PET-MAD-S 1.6 (machine-learned potential) run on In2SnN (space group P63/mmc, No. 194) finished: V/N = 19.8 Å^3/atom
GGA-PBEsol run on Ta2MoO8 (space group Cmm2, No. 35), 15 GPa finished: V/N = 13.0 Å^3/atom
r²SCAN run on CdZn5SSe5 (space group P3m1, No. 156), uniaxially strained by -2.4% along [11-20] finished: V/N = 23.0 Å^3/atom
HSE run on Pt2AuTe6 (space group P-31m) finished: V/N = 25.3 Å^3/atom
PET-OMAD-S (machine-learned potential) run on Nb8Sn3AuC4 (space group Imm2, No. 44), 6 GPa finished: V/N = 14.8 Å^3/atom
r²SCAN run on Ti5Pt (space group C2/m, No. 12) finished: V/N = 16.4 Å^3/atom
r²SCAN run on Mg4Zn3CdSe8 (space group C2, No. 5), uniaxially strained by +3% along [001] finished: V/N = 25.4 Å^3/atom
DFT-LDA run on Ca2Li5Al2 (space group P4/mmm, No. 123) finished: V/N = 21.3 Å^3/atom
r2SCAN+D4 run on Ga3Al3P4N2 (space group P3m1, No. 156), biaxially strained by -3.6% in the (11-20) plane finished: V/N = 16.0 Å^3/atom
GGA-PBEsol run on CoWP2 (space group P63/mmc, No. 194) finished: V/N = 12.9 Å^3/atom
r²SCAN run on Ni2AuIn (space group F-43m) finished: V/N = 14.7 Å^3/atom
PET-OMat-S+D3(BJ) (machine-learned potential) run on C4H9PO4Se (space group Pc, No. 7), 2 GPa finished: V/N = 9.9 Å^3/atom
r²SCAN run on InAl3NSb3 (space group R3m, No. 160) finished: V/N = 25.7 Å^3/atom
DFT-LDA run on Mg2Cr2O7 (space group C2/m, No. 12), parallel spin configuration finished: V/N = 11.4 Å^3/atom
GGA-PBEsol run on Ca2ScTaO6 (space group Fm-3m) finished: V/N = 12.7 Å^3/atom
HSE run on Li2Ti7Nb6O30 (space group P3, No. 143), uniaxially strained by -1.5% along [1-100] finished: V/N = 11.7 Å^3/atom